Calculated properties

Compound; Symmetry; Functional; Magnetic moment per atom [μ_B/atom]; experiment
orthorhombic NiFeB; No. 46; LDA; 0.60; -
Hf2CoNi3Si4; C222; RPBE; 0.09; -
VWSe2Te2; P3m1; GGA-PBE; 0.15; -
orthorhombic CoMnP; No. 62; GGA-PBEsol; 0.96; saturation moment per atom 1 μB (approximate)
rhombohedral VTiO3; No. 161; r²SCAN; 0.60; -
Ba2RuFeO6; P-3m1; r²SCAN; 0.20; -
tetragonal CoLa2O4; No. 139; GGA-PBEsol; 0.22; -
tetragonal FeLiAs; No. 129; LAK; 0.76; -